We ran GGA-PBE on Pb₃SnO [Pm-3m] and found that its bulk elastic modulus is 53 GPa.
We ran rev-vdW-DF2 on C11b tungsten silicide (uniaxial strain ∥ [100]: -1%) and found that its wavenumber of the lowest-lying optical phonon at the Brillouin zone centre (negative if imaginary) is 255.3 cm^-1.
We ran LDA on BaMg2Bi2 [P-3m1] and found that its wavenumber of the lowest-lying optical phonon at the Brillouin zone centre (negative if imaginary) is 52.15 cm^-1.
When Al2NP [P3m1] (+4.5% shear strain between [0001] and [1-100]) is calculated with PET-OMat-S (machine-learned potential), the strain energy is 4.575 meV per atom and the τ is 2.154 GPa.
When PtNiGeSi [Pm] (+1.2% biaxial strain in the (001) plane) is calculated with GGA-PBE, the unit-cell edge length a is 5.542 Å, the lattice constant b is 3.597 Å, the unit cell dimension c is 5.920 Å, the mass density is 9.976 g cm⁻³, the mean distance to the closest neighbouring atom is 2.389 Å and the shortest Pt–neighbor distance in the first coordination shell is 2.447 Å.
When ordered Si₀.₅Sn₀.₅ [P6₃mc] is calculated with LDA, the c33 is 150.4 GPa, the c44 is 34.49 GPa, the Hill-averaged Poisson ratio is 0.231, the theoretical Vickers hardness (H_v, empirical model) is 6.553 GPa, the speed of sound (longitudinal, polycrystalline) is 5.132 km/s and the aggregate shear-wave velocity V_S is 3.034 km/s.
We ran GGA-PBE on a 2D form of BiSb₅Te₉ and found that its conduction band minimum below the vacuum level is 4.40 eV.
When TaWS4 [P-6m2] is calculated with PBE+D3(BJ), the formation enthalpy is -1.06 eV atom⁻¹.
We ran GGA-PBE on GaAlBAs3 [P3m1] (-0.8% biaxial strain in the (0001) plane) and found that its wavenumber of the lowest-lying optical phonon at the Brillouin zone centre (negative if imaginary) is 59.96 cm^-1.
When H2CdGeO4 [Pm] (+1% biaxial strain in the (001) plane, other dimensions held) is calculated with GGA-PBEsol (remark: doubtful), the shortest Cd–neighbor distance in the first coordination shell is 2.221 Å.
When AlN (aluminium nitride) [P6₃/mmc] (uniaxial strain ∥ [11-20]: +1.5%) is calculated with revTPSS, the hole effective mass m_h* harmonically averaged over directions is 0.634 m0, the strain energy is 3.046 meV per atom and the uniaxial stress (+ tensile, − compressive) is 7.715 GPa.
When HfSnO₄ [R-3m] (external pressure of 7.5 GPa) is calculated with vdW-DF-cx, the calculated band gap is 2.21 eV.